With r2SCAN shifted to the HSE06 gap, we obtain for NaAg(NO3)2 in C2/c an onset of direct absorption at 1 per μm of 4.34 eV, a calculated onset above band gap of 0.34 eV, an onset of direct absorption at 10 per μm of 4.85 eV, a direct absorption at 589 nm of 0.00 per μm and an efficiency of an ideal solar cell 0.5 μm thick by direct absorption of 0.0 %.
With r2SCAN+rVV10, we obtain for Tl4PoO in P21/m a mean Bader basin volume (Tl) of 31.7 Å³, a mean Bader basin volume (Po) of 43.0 Å³ and a mean Bader basin volume (O) of 14.9 Å³.
Calculations on potassium tungstate in No. 12 with r2SCAN yield an electron effective mass of 0.62 electron masses.
Calculations on Li7 Nb8 O24 in No. 1 with r2SCAN yield an other spins edge below the valence band top of 0.03 eV and an other spins edge above the conduction band bottom of 2.63 eV.
Calculations on Fe9Ga7O24 in P1 with r2SCAN+U yield a volume of 10.5 Å³ per atom.
Calculations on Ag1 Cu1 Pd1 Pt1 in No. 160 with r2SCAN yield a mean Bader charge (Pd) of -0.18 e, a mean Bader charge (Pt) of -0.28 e, a mean Bader charge (Cu) of 0.30 e and a mean Bader charge (Ag) of 0.16 e.
With r2SCAN, we obtain for 99Ru Mössbauer spectroscopy of Ge1 Ru1 Sc2 in No. 123 an isomer shift against Ru metal (Ru) of -0.13 mm/s, a quadrupole coupling (Ru) of 0.49 mm/s, a field gradient Vzz (Ru) of 6.33 ×10²¹ V/m² and a field gradient's asymmetry (Ru) of 0.00.
Calculations on Au4 Ca1 Pt2 in No. 139 with r2SCAN yield an elastic constant (C11) of 184 GPa, an elastic constant (C12) of 145 GPa, an elastic constant (C13) of 105 GPa, an elastic constant (C33) of 227 GPa, an elastic constant (C44) of 29.8 GPa and an elastic constant (C66) of 64.5 GPa.
With r2SCAN, we obtain for In2 Mg2 Zn1 in No. 38 a mean Bader charge (Mg) of 1.47 e, a mean Bader charge (Zn) of -0.77 e and a mean Bader charge (In) of -1.08 e.
Calculations on C7H5CaNO5 in No. 14 with r2SCAN+rVV10 yield a hole density of states mass of 12 m_e, an effective density of valence states at 300 K of 1e+21 per cm³ and a distance to the next valence band of 0.00 eV.
With HSE06, we obtain for Ca2 O5 Pd1 Sr1 in No. 71 a calculated band gap of 1.48 eV.
Calculations on Ga3 La2 Ni2 in No. 12 with r2SCAN yield a colour CIELAB (L*) of 79, a colour CIELAB (a*) of -1, a colour CIELAB (b*) of 5 and a colour CIELAB (C*) of 5.
With r2SCAN, we obtain for Ag2AsO4 in Fddd a mean Bader charge (Ag) of 0.90 e, a mean Bader charge (As) of 2.76 e and a mean Bader charge (O) of -1.14 e.
With r2SCAN, we obtain for Al5 Cu1 Pd1 Sr1 in No. 44 a formation energy of -0.49 eV per atom.
With r2SCAN, we obtain for Cu1 Ni3 S8 in No. 148 a resistivity times mean free path along worst axis of 39.1 ×10⁻¹⁶ Ω m² and a spin polarisation of current of 38 %.
Calculations on Pd2 Ru1 Sc3 in No. 123 with r2SCAN yield a mean Bader basin volume (Sc) of 10.5 Å³, a mean Bader basin volume (Ru) of 23.9 Å³ and a mean Bader basin volume (Pd) of 24.1 Å³.